Calculated properties

compound, space group, case, method, remark, result
tungsten carbide (WC), P-6m2, shear displacement of 1/3[2-1-10] across the (01-11) slip plane, PBEsol on r2SCAN geometries, not checked against measurements, "unstable stacking energy, atoms relaxed laterally as well as along the fault normal 2852 mJ/m²"
adsorbed antimony atom on a freestanding β-Sb monolayer, -, -, dielectric-dependent range-separated hybrid r2SCAN, such values missed their lab check, donor level (0/+) above E_v 0.12 eV; donor level (0/+) below E_c 2.40 eV; vacuum-referenced (+1/0) charge transition level -5.50 eV; acceptor level (-/0) above E_v 1.75 eV; acceptor level (-/0) below E_c 0.78 eV; vacuum-referenced (0/-1) charge transition level -3.88 eV
aqueous cleavage of the Si-Si bond of SiH2-SiH2 in the ring SiH2(SiH2)4 (a cluster model of amorphous silicon) by F⁻, -, "3 extra explicit H2O, [etchant] = 1 M, associative alternative to the lowest pathway found", LC-ωPBE-D3(BJ)/SMD//B3LYP-D4, "this method missed its lab check; rough, as a constrained structure stands in for a saddle", activation free energy at 25 °C (largest rise from the reactants or any earlier minimum) 100.7 kJ mol⁻¹
an extra La atom in amorphous SiO2, -, "charge 0, mean over cells' lowest sites", PBEsol on r2SCAN geometries, not checked against measurements; a learned potential made the glass, E_sol (ref. bulk La) 0.33 eV; solution energy relative to a free La atom -4.42 eV